DFT results

With DD-r²SCANH, we obtain for CdHgZn4S2Te4 [C222, No. 21] a calculated E_gap of 1.59 eV.